DFT results

ordered GaP0.25As0.5Sb0.25 (P-42m) by vdW-DF3-opt2 -> mean atomic volume 23.8 Å^3/atom
Sr2SbCl (R-3m) by PBEsol (remark: doubtful) -> static k value 18.4